First-principles data

[HISS] V_O+H complex in a-GaZnO with Ga:Zn = 1:2, EF − E_CBM = 0, vs. ½O2 and ½H2 (remark: a learned potential made the glass; not checked against measurements): standard deviation of the defect formation energy across sites (q = +1) = 0.41 eV
[r2SCAN+rVV10//rev-vdW-DF2] AlH(CH3)2* → AlH(CH3)* + CH3* on Al/Sc-terminated Al3Sc(111) (remark: the same calculation in rev-vdW-DF2 missed its lab check): energy barrier for the surface reaction from the adsorbed initial state = 0.53 eV, apparent activation barrier, referenced to the gas-phase reactant = -1.28 eV
[transition-state theory on HSE06-D3(BJ)//r2SCAN+rVV10] Co native oxide surface model: wurtzite CoO(0001), 5.7 OH/nm², all bridging, reaction MoOF4 → MoOF3* + F*, 1.40 nm² supercell, gas pressure 10 Pa (remark: r2SCAN+rVV10 missed its lab check on sticking probabilities; a higher saddle may lie on the way; includes a rearrangement of the surface; other bonds change too; the product can fall back, so it assumes a further step that takes 1 s): log10 of the net turnover frequency in s⁻¹ at 150 °C, neglecting competing reactions = -3.7, log10 of the net turnover frequency in s⁻¹ at 250 °C, neglecting competing reactions = -2.9, log10 of the net turnover frequency in s⁻¹ at 350 °C, neglecting competing reactions = -2.3, log10 of the net turnover frequency in s⁻¹ at 450 °C, neglecting competing reactions = -1.9
[HSE06 (partly with r2SCAN force constants) + T-matrix and Boltzmann transport] zinc-blende gallium arsenide, Ti_Ga, N_defect = 1e20 cm^-3, charge state +1, free-carrier scattering omitted (remark: the same calculation in r2SCAN missed its lab check on dopants that give free carriers; the defect's scattering is probably a little low; from a small supercell, whose images affect the defect strongly): LTC at 300 K with the defect modelled solely by changes in interatomic force constants = 29.2 W m-1 K-1
[r2SCAN+rVV10] Pca2₁ HfO2 with 6.25% Al on cation sites, compensated by vacancies on 1.56% of O sites, biaxially strained (-1%) (111) film, single Hf30Al2O63 SQS, coherent polarization reversal, O-crossing path through Pbcm (cation planes traversed): mean anion displacement between the two polarization states, relative to the cations = 0.727 Å, average dynamical charge per anion along the switching path = -2.03 e
[PBEsol on HSE06 geometries] alpha-alumina, nearest-neighbor V_O–Ge_Al pair, charge 0, spin 1/2, about C1 symmetry, nucleus: Al with 5 O at 1.85 to 1.97 Å, 2.91 Å from the atom with the most spin: site spin magnetisation (Voronoi-cell integration) = 0.187 electrons
[ωB97M-V//ωB97X-D3(BJ)] gas-phase dissociative electron attachment e⁻ + Te(iPr)2 → Te(iPr) + iPr⁻ (remark: not checked against measurements; a structure keeps a stray imaginary mode): thermodynamic threshold energy at 0 K = 2.31 eV
[r2SCAN+rVV10] a free-standing (010) film of 6 cation layers cut from polar orthorhombic (Pca21) Hf0.5Zr0.5O2, polar axis c, Hf and Zr in alternate planes, with 4 H2O taken up on each face per 27 Å² cell (remark: the same calculation in HSE06 missed its lab check; some molecules are loosely bound and turn easily; sensitive to the arrangement of H; the k-mesh can miss a band edge): ionisation energy I from bulk Ev (mean of top and bottom faces) = 7.78 eV
[ωB97M-V//ωB97X-D3(BJ)] gas-phase dissociation Zr(NMe2)2(OH)⁺ → Zr(NMe2)2 + OH⁺ (remark: not checked against measurements; a ground state's spin is unsure; spin-contaminated): dissociation energy (T = 0 K) = 13.08 eV
[PBE0-D3(BJ)//ωB97X-D3(BJ)] electron-induced loss of a singly charged chlorine cation from gas-phase SeOCl leaving neutral SeO and 2 free electrons (remark: not checked against measurements): thermodynamic threshold energy at 0 K = 15.35 eV
[HSE06] Ru on Si's site in a stack of amorphous SiO2 between Ru(0001) electrodes with 1.1 more O per nm², 2.1 Å from the electrode's outer plane at interface 1, at a site bonded to 4 O, 10.5×10¹³ per cm² (remark: one site in one model; includes another atom's leaving its site; a lower electronic state wasn't used; includes a false magnetism of the electrode; only its sign was checked against measurements): electron barrier shift (positive for an increase in effective work function) = 0.79 eV
[r2SCAN] NaCl-type Al0.67Sc0.33N with Gd substituting 16.7% of the cations, 0 GPa, Al24Sc16Gd8N48 quasirandom supercell, single configuration (remark: not checked against measurements): unit-cell parameter a = 4.424 Å
[optB88-vdW//rev-vdW-DF2] CN adsorbate on the Al/Ni-terminated NiAl(110) facet (remark: the same calculation in rev-vdW-DF2 missed its lab check): formation energy w.r.t. CH4(g) + NH3(g) + H2(g) = 2.18 eV
[rev-vdW-DF2] titanium replacing one aluminum atom in the outermost layer of the (110) surface of IrAl terminated by aluminum and iridium (remark: this method missed its lab check on pure metals): substitutional energy of Ti at the Al site (μ_Ti and μ_Al from the pure solids) = 0.05 eV, segregation energy E_seg with respect to the same type of site at a depth of 4.4 Å (negative if this site is favoured) = 0.10 eV
[optB88-vdW//rev-vdW-DF2] the reaction CpH* → (Cp)* + H* on Mo(111) (remark: not checked against measurements): reaction energy at infinite separation of the adsorbed species = -0.69 eV
[transition-state theory on rev-vdW-DF2//r2SCAN+rVV10] OH/H-terminated Si(100)-(2×1) (one of each per dimer, all OH on the same side of the dimer row), reaction OH* + aniline → NHPh* + H2O, 1.18 nm² supercell, gas pressure 10 Pa (remark: this method missed its lab check on sticking probabilities; with estimated vibrations): Arrhenius activation energy of the reaction from the adsorbed state at 250 °C = 1.44 eV, log10 of the rate constant from the adsorbed state in s⁻¹ at 250 °C = -1.8, common logarithm of the rate coefficient for the reverse process (per second) at 250 °C = 2.7, log10 γ (γ = reaction probability per collision) at 250 °C = -13.3
[RPBE//rev-vdW-DF2] reaction AlH2(acac)* → AlH2* + acac* on Al-terminated RuAl(100), acac: acetylacetonate (remark: an earlier saddle may be higher): energy barrier for the surface reaction from the adsorbed initial state = 1.11 eV, apparent activation barrier, referenced to the gas-phase reactant = -0.33 eV
[r2SCAN-D4//ωB97X-D3(BJ)] the gas-phase dissociative electron attachment e⁻ + Mo(tBu)F5 → MoF5 + tBu⁻ (remark: not checked against measurements): thermodynamic threshold energy at 0 K = 1.33 eV
[HSE06 + Boltzmann transport with a constant mean free path] IrNb (space group P4/mmm), r2SCAN-relaxed structure (remark: not checked against measurements; the lattice has imaginary phonons at 295 K in one or more functionals): three-axis average of the transverse orbital MR at a field-mean free path product of 100 T nm = 0.40 %, three-axis average of the transverse orbital MR at a field-mean free path product of 1000 T nm = 12 %, longitudinal orbital magnetoresistance Δρ/ρ at Bℓ = 100 T nm, averaged over three axes = 0.14 %, longitudinal orbital magnetoresistance Δρ/ρ at Bℓ = 1000 T nm, averaged over three axes = 5.6 %
[a collision-limit estimate on CCSD(T)//PBE0-D3(BJ)] gas-phase reaction SbCl3(NH3) → SbCl3 + NH3 (remark: not checked against measurements; at the collision or kT/h limit): upper bound on log10(k∞/s⁻¹) at 300 °C = 13.1, upper bound on log10(k∞/s⁻¹) at 400 °C = 13.1
[r2SCAN on r2SCAN+rVV10 geometries] amorphous SiO2 surface at a coverage of 4.1 Si-CH3 groups per nm², O atom (in C4H8O; bonded to C, and to Si of the surface) of reacted butanal (turned into C5H11O (with CH3 from the slab, on Si)), adsorbed at an areal density of 0.69/nm² (remark: one small patch, and a learned potential made the glass; other products may be lower): Bader effective charge of oxygen in the ground state = -1.40 e, QTAIM charge of O in the presence of the core hole, including the hole's charge = -0.79 e, change in adsorbate Bader electron population from the ground state to the core-hole state (overestimates electron transfer) = 0.33
[r2SCAN+rVV10//rev-vdW-DF2] (111)-oriented zirconium disilicide surface (space group Cmcm), outer planes as cut: Si/Si2/Si/Zr at depths of 0.0/0.8/1.6/1.7 Å, axes: 3.7 × 14.8 × 3.7 Å (remark: not checked against measurements): surface energy per unit area (at mid-range chemical potentials) = 2.27 J/m²
[LDA] Ruddlesden-Popper Ba3Ti2O7, (001) film at +2% biaxial strain, space group Fmm2, the ideal Ruddlesden-Popper cell's axes a ≤ b (remark: the same calculation in PBEsol on the r2SCAN+rVV10 structure missed its lab check): clamped-ion permittivity ε∞,a = 5.34, relative permittivity at optical frequencies for E ∥ b = 5.34, ε∞ (E ∥ c) = 5.43
[RPBE at r2SCAN's lattice] hexagonal gallium nitride, P_N, C3v-symmetric defect, net charge 0: interatomic distance d_P–Ga from the defect P, averaged over 4 adjacent Ga atoms = 2.201 Å
[HISS + one-dimensional multiphonon theory with HSE06 coupling] IGZO (space group P2/m), Sb_Ga, cation-ordered structure, total magnetic moment 0 μB for q = +2 and 1 μB for q = +1 (remark: one charge is never the lowest (negative U); from an extrapolated curve; near or past the s-wave limit, so it only shows fast capture; such values missed their lab check badly, and real capture can be far faster): σn(T = 300 K) for direct multiphonon capture of an electron at a defect of charge +2 = 4.2e-13 cm²
[rev-vdW-DF2] VSi2 (space group P6222), (10-10) surface, outer planes as cut: Si2/Si/V2/Si at depths of 0.0/0.6/1.3/2.0 Å (remark: not checked against measurements): surface energy per unit area (at mid-range chemical potentials) = 2.19 J/m², surface energy per unit area (Si-poor limit) = 2.27 J/m², surface energy per unit area (Si-rich limit) = 2.11 J/m²
[scalar-relativistic Hartree-Fock] an isolated pair of neutral V and Xe atoms, lowest electronic state found, spin-unrestricted (remark: unlike r2SCAN's): excess of α over β electrons at an interatomic distance of 0.35 Å = 3, excess of α over β electrons at an interatomic distance of 0.8 Å = 3, excess of α over β electrons at an interatomic distance of 0.9 Å = 3, excess of α over β electrons at an interatomic distance of 3 Å = 3
[PBEsol] Si,C-codoped wurtzite Al0.75Sc0.25N with 2.08% of the cation sites occupied by Si and 2.08% of the anion sites by C, 0 GPa, Al35Sc12SiCN47 quasirandom supercell, single configuration: clamped static relative permittivity perpendicular to the c axis = 9.70, static dielectric tensor component ε33 at fixed strain = 13.09
[HSE06] host O atom near the interface of a-HfO2 on a-InGaZnO4, 4.1 Å into the amorphous InGaZnO4 from interface 2, total charge +1, reaction: O-H → H on another O, sought towards the channel's middle (remark: one path at one site in one model; not checked against measurements): activation barrier in the forward direction = 0.69 eV
[HSE06-D3//r2SCAN+rVV10] O3 adsorbed on bare hexagonal La2O3(0001), intact molecule, surface coverage 0.83 nm^-2: adsorption energy, negative when adsorption is favourable = -1.05 eV
[transition-state theory on r2SCAN+rVV10] bare Cu(111), reaction [C2H3O2]* + HfI4 → I* + [C2H3O2]HfI3* at a full inhibitor layer of acetic acid (bound by AcOH → C2H3O2* + ½ H2; 6.7 per nm²), 1.48 nm² cell, gas at 10 Pa (remark: not checked against measurements; a product has no bond to the surface, and might desorb; the top may be a constrained point on the way into the layer; with estimated vibrations): common logarithm of the rate coefficient for the reverse process (per second) at 250 °C = -1.1
[LDA on r2SCAN+rVV10 geometries] freestanding (110)-oriented cubic fluorite CeO2 (Fm-3m) film 8 cation layers thick, 42 Å² surface cell, 1 H2O added to each of the top and bottom faces (remark: the same calculation in r2SCAN+rVV10 missed its lab check): surface energy per unit area (mean of both faces, relative to the crystal and free H2O at 0 K) = 0.89 J/m², reaction energy per H2O taken up by the bare film (negative if exothermic) = -1.168 eV